formula	space group	case	theory	remark	result
free-standing (101)-oriented anatase TiO2 film (I41/amd, 6 cation layers thick)	-	2×1 cell, bare, doped with 1 N for O and 1 F for O per 39 Å² cell, dopants in the middle layers	one-shot HSE06 on r²SCAN+rVV10 orbitals and geometries	not checked against measurements; the k-mesh can miss a band edge	energy from the valence band maximum to the vacuum level (average of both surfaces) 7.96 eV
cyclo[C(CH2CH2)CHCHCHCH]* → cyclo[C(CHCH2)CHCHCHCH]* + H* on Al/Ru-terminated RuAl(110)	-	-	rev-vdW-DF2	not checked against measurements	reaction energy with each species adsorbed separately -0.67 eV
rutile-structured SnO2 (110) surface without adsorbates	-	etch step *SnF + HF(g) → *SnF-F + H (on 1 O) (HF splitting its H-F bond; once the site has reacted with 1 HF), 1.29 nm² cell	r²SCAN+rVV10	sensitive to the slab's thickness; charges from the smooth valence density	Σq_Bader (gas-derived atoms, TS) -0.07 e; Bader charge summed over all atoms from the incoming gas in the adsorbed-product configuration -0.04 e
WF6 adsorbed on a clean amorphous HfO2 surface	-	coverage 0.84 per nm², intact	r²SCAN+rVV10	one small patch, and a learned potential made the glass; at best metastable, as a reacted form is lower in r2SCAN+rVV10; a bond of the surface opens	shortest F_ads–Hf_surf bond distance 2.18 angstrom; shortest W_ads–O_surf bond distance 1.76 angstrom; largest Δd(W-F) on adsorption 0.266 angstrom
C2H5-precovered Ru(0001) (5.9 C2H5 per nm²) with adsorbed HCO	-	1.02 nm² cell	RPBE//rev-vdW-DF2	the same calculation in rev-vdW-DF2 missed its lab check on clean surfaces; the layer rearranges into a higher form than its reference, and a lower one may exist; an adsorbed state may be short-lived	reaction energy to form it from the gases CH4, H2O and H2 2.69 eV; change in adsorption energy relative to the clean surface (positive = weaker binding) 0.81 eV
AlN (aluminum nitride)	-	Be_Al-B_Al pair, in its lowest form at each charge	HSE	not checked against measurements	defect level E(0/-1) − Ev, hydrostatic strain with ΔV/V₀ = -1.5% 1.418 eV; defect level E(0/-1) − Ev, hydrostatic strain with ΔV/V₀ = +1.5% 1.522 eV; CTL (0/-1) referenced to the valence band edge, -2% in-plane biaxial strain on (001) 1.514 eV; CTL (0/-1) referenced to the valence band edge, +2% in-plane biaxial strain on (001) 1.418 eV; ε(0/-1) − E_VBM for the lowest-energy orientation under [100] uniaxial stress at -1% strain 1.507 eV; ε(0/-1) − E_VBM for the lowest-energy orientation under [100] uniaxial stress at +1% strain 1.489 eV
Si0.5Ge0.5(100)-(2×1), with one H on each dimer atom, after adsorbing 2.4 HCl per nm²	-	1.23 nm² cell	HSE06//r²SCAN+rVV10	a rebuilt layer, which a real surface needn't reach; one random arrangement of the alloy; r2SCAN+rVV10 missed its lab check on level shifts	HOMO level of the slab's upper half relative to vacuum -5.63 eV; lowest empty level of the top half of the slab, measured from vacuum -3.62 eV
amorphous In2O3	-	In atom (bonded to 6 O; 2.68 Å from the defect) at interstitial H (charge +1; as a hydroxyl; nearest metals In at 2.7 Å, In at 2.7 Å, In at 2.7 Å, In at 3.2 Å and In at 3.8 Å)	r²SCAN	such values missed their lab check, which had only other elements; a learned potential made the glass; the structure isn't a minimum in HSE06	indium-115 quadrupolar coupling C_Q 242 MHz; ηQ 0.67
amorphous In-Ga-Zn oxide (In:Ga:Zn = 2:3:1)	-	O atom (bonded to 2 In and 2 Zn at 2.03 to 2.16 Å), defect-free, quenched sample 7	LAK on r²SCAN geometries	such values missed their lab check; a learned potential made the glass	NQCC C_Q for ¹⁷O 2.82 MHz
non-crystalline HfSiO4	-	reaction Si-O + H2S → Si-SH + H-O of one molecule with one Si-O bond, at one 1.61 Å bond picked for a low transition state and for a low product, with the attacked Si bonded to 4 O, and the leaving O to 1 Si and 1 Hf at an angle of 137° to the bond	PBE0-D3(BJ) on r²SCAN+rVV10 geometries	a learned potential made the glass; the attacked bond doesn't fully break	theoretical Γ-point band gap of the product supercell 5.59 eV
Ni3Si	Pm-3m	V migration by the vacancy mechanism, on Ni's site, paired with a vacancy of Ni	r²SCAN	-	q_Bader(V) at the transition state 1.09 e; m_V at the TS 1.08 Bohr magnetons; V_rel (saddle point) 3.0 Å^3; shortest V–Ni separation in the transition-state geometry 2.42 angstrom; shortest V–Si separation in the transition-state geometry 2.49 angstrom
(0001) surface of GaN, three quarters of its topmost gallium atoms capped by NH2 and the remainder by NH3, after exchanging 5.7 NH2 per square nanometer for bromine	-	1.05 nm² cell	r²SCAN+rVV10	a rebuilt layer, which a real surface needn't reach; the polar slab has an unscreened field	average Bader charge before modification on lifted surface Ga bonded to 1 added Br 1.67 e; final mean Bader charge on lifted surface Ga with 1 bonds to added Br 1.66 e
amorphous indium zinc oxide with an atomic In:Zn ratio of 1:3	-	Zn atom (bonded to 5 O; to 4 O without the defect; 3.95 Å from the defect) at an O vacancy holding one H (charge +1; as H on metal; the missing O was bonded to 1 In and 3 Zn; nearest metals In at 1.8 Å, Zn at 2.1 Å, Zn at 2.2 Å, Zn at 2.2 Å and In at 3.3 Å)	r²SCAN	not checked against measurements; a learned potential made the glass; without the cell's charged background, about 0.2 eV higher per unit of positive charge; with the core hole its sign may differ	initial-state Zn 1s core-level shift (CLS) from the mean Zn binding energy in the defect-free film -0.34 eV; initial-state zinc 1s core-electron binding energy minus that of the same atom without the defect -0.16 eV
gas-phase oxidative addition NbHCp2 + H2O → NbH2Cp2(OH)	-	-	ωB97M-V//ωB97X-D3(BJ)	this method missed its lab check on transition metals' reaction enthalpies	ΔH of reaction at 298 K -72.3 kJ/mol; Gibbs free energy of reaction at 100 °C and 1 bar -8.9 kJ/mol; Gibbs free energy of reaction at 200 °C and 1 bar 7.9 kJ/mol; Gibbs free energy of reaction at 300 °C and 1 bar 24.6 kJ/mol; Gibbs free energy of reaction at 400 °C and 1 bar 41.0 kJ/mol
gas-phase dissociative electron attachment e⁻ + NiCpF → NiCp⁻ + F	-	-	CCSD(T)//ωB97X-D3(BJ)	not checked against measurements; a ground state's spin is unsure	thermochemical reaction threshold ΔE(0 K) 4.51 eV
amorphous gallium zinc oxide with an atomic Ga:Zn ratio of 5:1	-	O atom (neighbours Ga at 1.86 Å (which has 4 O), Ga at 1.90 Å (4 O), Ga at 1.94 Å (3 O); 2.88 Å from the defect) at an O vacancy with one H 2.2 Å away (charge -1; as H on metal; the missing O was bonded to 2 Ga and 1 Zn; the metals nearest to the vacant site are Ga at 1.6 Å, Ga at 1.7 Å, Zn at 2.4 Å, Ga at 3.0 Å and Ga at 3.1 Å)	r²SCAN ΔSCF	not checked against measurements; a learned potential made the glass; metals trap two of the electrons; without the cell's charged background, about 0.2 eV higher per unit of positive charge	O 1s BE shift vs. mean O BE of the defect-free film 0.43 eV
amorphous indium gallium oxide with an atomic In:Ga ratio of 1:1	-	Ga atom (bonded to 5 O; to 4 O without the defect; 3.93 Å from the defect) at an O vacancy holding one H (charge -1; as H on metal; the missing O was bonded to 1 In and 2 Ga; nearest metals Ga at 2.0 Å, Ga at 2.2 Å, In at 2.3 Å, In at 2.8 Å and In at 3.5 Å)	LAK on r²SCAN geometries	such values missed their lab check; a learned potential made the glass; metals trap two of the electrons, and in HSE06 such forms are almost never as stable as charge +1; includes a lasting rearrangement of the glass	⁷¹Ga quadrupolar coupling constant C_Q -21.5 MHz
SiH3 adsorbed on Mo(321) precovered with 3.0 (CH3)3CN per nm²	-	1.67 nm² cell	r²SCAN+rVV10//rev-vdW-DF2	the same calculation in rev-vdW-DF2 missed its lab check on clean surfaces; the layer has a lower arrangement that the search missed; the search may have missed a lower arrangement of the layer; the clean surface's cell may differ in width	change in adsorption energy relative to the clean surface (positive = weaker binding) -0.15 eV
unpassivated a-InGaZnO4	-	one impact of a neutral 25 eV Ar atom, incident along the normal, aimed at a point 0.1 Å from the middle of the widest gap between the top atoms, on a line that passes 1.13 Å from O 1.8 Å below the top and 1.83 Å from Zn 2.4 Å below the top, slab at 0 K, depths below the host's highest atom, negative above it	r²SCAN molecular dynamics	the total energy wasn't well conserved; one trajectory, not a mean; a learned potential made the glass	net potential-energy increase ΔEp after 393.3 fs 9.84 eV; net potential-energy increase ΔEp after 435.3 fs 9.57 eV
orthorhombic TiSi (titanium monosilicide)	No. 62	W_Ti	r²SCAN	not checked against measurements	dissolution energy of W with elemental bulk W and Ti as reference states 1.54 eV
O vacancy with added H and OH near the interface of SiO2 on Si(001) (model 2)	-	0.8 Å into the Si from interface 1	r²SCAN	one site in one model; shallow levels aren't counted; a lower structure may be missing	charge state stable for all Fermi levels in the Si band gap 0.00 e
hydroxylated α-cristobalite SiO2(101) (single silanols, 4.9 OH/nm²)	-	band of the Si-O stretch of O bonded to Hf and Si (mixed with the Hf-O stretch of O bonded to Hf and Si; one mode per cell) at the reacting site before the step O-HfI3* + H → O-HfI2* + HI (earlier: HfI4 binds at O-H and loses I as HI), 1.6 nm² cell	GGA-PBEsol	such values missed their lab check in r2SCAN+rVV10	harmonic wavenumber 996 1/cm
pristine Ir(111)	-	ordered monolayer of the carboxylic acid C12H24O2 (R-COOH → RCOO* + ½ H2, R = undecyl), 3.93 molecules per nm², 1 per cell	rev-vdW-DF2	-	number of gauche defects in the tails 0 per cell; average number of molecule–surface bonds 2 per molecule; bond length ⟨r(O_mol–Ir_surf)⟩ 2.12 angstrom
GaP (gallium phosphide)	-	Zn_Ga-Si_Ga pair, charge 0, Cs symmetry, local vibrational mode: the highest of 3, mainly a stretch of P-Si	r²SCAN	-	harmonic vibrational frequency shift on substituting ³⁰Si for the defect's ²⁸Si -8.8 1/cm